{"compound": "AlNb3O6", "space_group": "R-3", "method": "r2SCAN meta-GGA", "mass per unit volume [g cm⁻³]": 5.31, "decomposition energy ΔEd (compound minus competing phases) [meV atom⁻¹]": 54, "cohesive energy [eV per atom]": 6.71, "DOS at EF [per eV per atom]": 0.09}
{"compound": "Mg2Sc2Se5", "space_group": "C2/m", "method": "r2SCAN+rVV10", "mass per unit volume [g cm⁻³]": 4.42, "decomposition energy ΔEd (compound minus competing phases) [meV atom⁻¹]": 9, "cohesive energy [eV per atom]": 4.58}
{"compound": "ZrSc₂SiP₂S₁₂", "space_group": "P-1", "method": "r2SCAN+rVV10", "mass per unit volume [g cm⁻³]": 2.73, "decomposition energy ΔEd (compound minus competing phases) [meV atom⁻¹]": 17, "cohesive energy [eV per atom]": 4.65}
{"compound": "SnCo₃Si", "space_group": "R-3m", "method": "r2SCAN meta-GGA", "mass per unit volume [g cm⁻³]": 7.67, "decomposition energy ΔEd (compound minus competing phases) [meV atom⁻¹]": 160, "cohesive energy [eV per atom]": 4.45, "DOS at EF [per eV per atom]": 0.52}
{"compound": "ScCu₃O₆", "space_group": "P6₃mc", "method": "r2SCAN meta-GGA", "mass per unit volume [g cm⁻³]": 5.12, "cohesive energy [eV per atom]": 4.65}
{"compound": "MgGeAs₂", "space_group": "P4₁2₁2", "method": "r2SCAN+rVV10", "mass per unit volume [g cm⁻³]": 4.01, "decomposition energy ΔEd (compound minus competing phases) [meV atom⁻¹]": 90, "cohesive energy [eV per atom]": 3.27}
{"compound": "AgZnBSe3", "space_group": "P21", "method": "r2SCAN+rVV10", "mass per unit volume [g cm⁻³]": 5.78, "decomposition energy ΔEd (compound minus competing phases) [meV atom⁻¹]": 40, "cohesive energy [eV per atom]": 3.56}
{"compound": "BaRh2Ge2As4", "space_group": "Pc", "method": "r2SCAN meta-GGA", "mass per unit volume [g cm⁻³]": 6.55, "decomposition energy ΔEd (compound minus competing phases) [meV atom⁻¹]": 168, "cohesive energy [eV per atom]": 4.06, "DOS at EF [per eV per atom]": 0.03}